Simulation summary

[HSE06@PBE] BaPbZr2O6 (P4/mmm), +1% biaxial strain in the (001) plane: calculated direct band gap = 4.886 eV